1. Co2V (C2/m): LDA density of states within about 0.4 eV of the Fermi level 1.489 states/eV per atom, spin polarisation near the Fermi level -27.00 %, largest spin moment on one atom 0.723 μB
2. Al3AuPt2Zr3 (P31m), neutral Au-on-Al antisite defect, supercell of 54 atoms: HISS density of states within about 0.4 eV of the Fermi level 0.407 states/eV per atom
3. Au4Ba3 (R-3), Au-site Cu (site 1 of 3), 1/16 substitution: vdW-DF3-opt1 density of states within about 0.4 eV of the Fermi level 0.569 states/eV per atom
4. NiFeB (Pnma): rev-vdW-DF2 density of states within about 0.4 eV of the Fermi level 0.666 states/eV per atom, spin polarisation near the Fermi level -41.47 %, largest spin moment on one atom 2.139 μB